| formula | system | functional | remark | result |
|---|---|---|---|---|
| amorphous In-Ga oxide (In:Ga = 1:2) | In atom (with a share of the trapped electrons; neighbours O at 2.04, 2.11, 2.18 and 2.35 Å; nearest metal In at 2.94 Å; 2.14 Å from the defect) at an O vacancy (charge 0; the missing O was bonded to 4 In; nearest metals In at 1.9 Å, In at 2.1 Å, In at 2.2 Å, Ga at 3.3 Å and In at 3.6 Å) | HSE06 on r2SCAN geometries | such values missed their lab check, which had only other elements; a learned potential made the glass | C_Q(¹¹⁵In) -318 MHz; electric-field-gradient (EFG) asymmetry η 0.46 |
| (100) surface of fcc rhodium roughened by randomly placing 0.25 ML of rhodium atoms on lattice sites | average of 2 samples, 116 Å² surface supercell | PBEsol + Boltzmann transport | the same calculation in r2SCAN missed its lab check | drift-momentum loss fraction 1 − p on electron scattering (specular = 0) 0.751; Δρ·d per surface, thick-film limit 5.04 μΩ cm nm |
| a-Al2O3 with OH coverage of 7.2 nm⁻² | Br atom (bonded to Hf; one of 3 alike) of intact adsorbed HfBr4, adsorption density 0.90 nm⁻² | PBEsol ΔSCF on r2SCAN+rVV10 geometries | its lab check passed, but had no case like this; one small patch, and a learned potential made the glass; the surface is metastable, as it has a lower form; a bond of the surface opens | Br 3d5/2 BE (vs. E_vac of the adsorbate-free surface, one-point calibration to experiment) 73.23 eV |
| MoOBr2 adsorbed on Si-terminated Mo5Si3(110) | - | detailed balance with unit sticking on r2SCAN+rVV10//rev-vdW-DF2 | the same calculation in rev-vdW-DF2 missed its lab check on binding energies | log10 k_des(200 °C) in s⁻¹ -26.8; log10 k_des(300 °C) in s⁻¹ -18.7; log10 k_des(400 °C) in s⁻¹ -13.1 |